Formula & Symmetry & Case & experiment & Theory & Result \\
\hline
FePd (iron palladium) & R$\bar{3}$m & - & - & PBEsol & ρ$_{calc}$ 10.18 g/cc; mean NN distance 2.642 angstrom; unit-cell edge length a 2.668 angstrom; unit cell dimension c 12.88 angstrom; average nearest-neighbor distance at the 12-coordinate Pd site 2.655 angstrom \\
NbCu$_{2}$Al & Fm$\bar{3}$m & - & - & r2SCAN & ρ$_{calc}$ 7.354 g/cc; mean NN distance 2.626 angstrom; unit-cell edge length a 6.065 angstrom; average nearest-neighbor distance at the 8-coordinate Cu site 2.626 angstrom \\
SnHg$_{5}$S$_{6}$ & P2/m & - & - & r2SCAN & ρ$_{calc}$ 8.481 g/cc; mean NN distance 2.733 angstrom; unit-cell edge length a 6.816 angstrom; b-axis length 3.923 angstrom; unit cell dimension c 9.622 angstrom; conventional unit cell angle β 90.02 deg \\
cubic gallium nitride & - & - & density = 6.02 g/cm³ (zinc blende, 300 K, X-ray density), a = 4.52 Å (cubic, 300 K) & PBEsol & ρ$_{calc}$ 6.117 g/cc; mean NN distance 1.947 angstrom; unit-cell edge length a 4.497 angstrom; average nearest-neighbor distance at the 4-coordinate Ga site 1.947 angstrom \\
Fe$_{2}$Pt$_{2}$Pd$_{5}$ & C2/m & spins antiparallel between neighbouring (010) planes & - & PBEsol & ρ$_{calc}$ 13.52 g/cc; mean NN distance 2.661 angstrom \\
MgAu$_{2}$SiSe$_{4}$ & I$\bar{4}$2m & - & - & PBEsol & ρ$_{calc}$ 6.452 g/cc; mean NN distance 2.417 angstrom; unit-cell edge length a 5.845 angstrom; average nearest-neighbor distance at the 4-coordinate Au site 2.576 angstrom \\
YZnGa$_{2}$ & P4/nmm & - & - & r2SCAN & ρ$_{calc}$ 6.183 g/cc; mean NN distance 2.807 angstrom; unit-cell edge length a 4.140 angstrom; unit cell dimension c 9.204 angstrom; average nearest-neighbor distance at the 8-coordinate Ga site 2.927 angstrom \\
As$_{2}$SeO$_{6}$ & Ccce & - & - & PBEsol & ρ$_{calc}$ 5.226 g/cc; mean NN distance 1.811 angstrom; unit-cell edge length a 5.235 angstrom; b-axis length 14.43 angstrom; unit cell dimension c 5.466 angstrom; average nearest-neighbor distance at the 8-coordinate As site 2.323 angstrom \\